Calculated properties

Calculations on an H atom (neighbours Zn at 1.80 Å (which has 3 O), Ga at 1.84 Å (4 O), In at 2.13 Å (5 O); nearest O at 2.54 and 2.66 Å) at an O vacancy holding one H (charge +1; as H on metal; the missing O was bonded to 1 In, 1 Ga and 1 Zn; nearest metals Ga at 1.8 Å, Zn at 1.9 Å, In at 2.2 Å, Zn at 3.2 Å and Ga at 3.2 Å) in a-InGaZnO4 model prepared by cooling at 270 K/ps with HSE06 on r²SCAN geometries (remark: such values missed their lab check, which had only other elements; a learned potential made the glass) yield a ²H NMR quadrupolar coupling parameter C_Q of -0.039 MHz and an asymmetry η_Q of the quadrupole coupling tensor of 0.58.